Simulation summary

* fergusonite lutetium niobate (C2/c, no. 15), XPS Nb 3d signal, reference: niobium, in space group 229: r2SCAN meta-GGA binding energy from the valence band top 204.56 eV, binding energy shift 2.26 eV, initial state part of the shift 0.35 eV, screening part of the shift 1.91 eV
* Ca3V2O8 (C2/m), Ca 2p3/2 core level: HSE06 hybrid DFT binding energy from the valence band top 343.12 eV